DFT results

AuBa6Cu (P-31c) by DFT-r2SCAN -> d(log moment)/d(log volume) 0.23, K 12.4 GPa
MnNiTa (Imma) by DFT-r2SCAN -> d(log moment)/d(log volume) 1.68, K 184 GPa
O6RuSr2Zr (Fm-3m) by DFT-r2SCAN -> d(log moment)/d(log volume) 0.11, K 181 GPa
CuZrTiS4 (Imma) by DFT-r2SCAN -> d(log moment)/d(log volume) 2.53, K 93.5 GPa
Ca3Fe2Ge4 (C2/m) by DFT-r2SCAN -> d(log moment)/d(log volume) 0.64, K 59.2 GPa
HfMgSc4 (P4/mmm) by DFT-r2SCAN -> d(log moment)/d(log volume) 0.91, K 59.5 GPa
CoFeIr2Mg2Ta2 (P-4m2) by DFT-r2SCAN -> d(log moment)/d(log volume) 4.08, K 172 GPa
LaMnB4 (Pbam) by DFT-r2SCAN -> d(log moment)/d(log volume) 1.68, K 155 GPa
EuSn (Cmcm) by DFT-r2SCAN -> d(log moment)/d(log volume) -0.01, K 39.8 GPa
Sr2MnIrO6 (I4/m) by r2SCAN+U -> d(log moment)/d(log volume) 0.69, K 150 GPa
BiCa5Si2 (I4/mcm) by DFT-r2SCAN -> d(log moment)/d(log volume) -0.31, K 41.4 GPa
BGa2Rh2Sr (P4/mmm) by DFT-r2SCAN -> d(log moment)/d(log volume) 3.65, K 109 GPa
IrNiPt (P4mm) by DFT-r2SCAN -> d(log moment)/d(log volume) 2.34, K 267 GPa
B5Cr2Ir3 (Imm2) by DFT-r2SCAN -> d(log moment)/d(log volume) 4.57, K 261 GPa
SrIrO4 (Pbcm) by DFT-r2SCAN -> d(log moment)/d(log volume) 0.74, K 130 GPa
La3Co4 (Immm) by DFT-r2SCAN -> d(log moment)/d(log volume) 0.96, K 55.5 GPa
Gd2Pt (Pnma) by DFT-r2SCAN -> d(log moment)/d(log volume) 0.13, K 70.0 GPa
Ir4PdY5 (P4/mmm) by DFT-r2SCAN -> d(log moment)/d(log volume) 13.3, K 125 GPa
B2Ni5O10V (Pmc2_1) by r2SCAN+U -> d(log moment)/d(log volume) 0.09, K 190 GPa
FeTa5 (C2/m) by DFT-r2SCAN -> d(log moment)/d(log volume) 3.97, K 192 GPa
FeMnTa2 (P4/mmm) by DFT-r2SCAN -> d(log moment)/d(log volume) 2.41, K 234 GPa
Ag3Cr8Se16Zn (R3m) by DFT-r2SCAN -> d(log moment)/d(log volume) 0.58, K 73.3 GPa
Co2Hf3Ru (P4/mmm) by DFT-r2SCAN -> d(log moment)/d(log volume) 1.50, K 168 GPa
FeOTe (Pmma) by r2SCAN+rVV10 -> d(log moment)/d(log volume) 0.05, K 82.5 GPa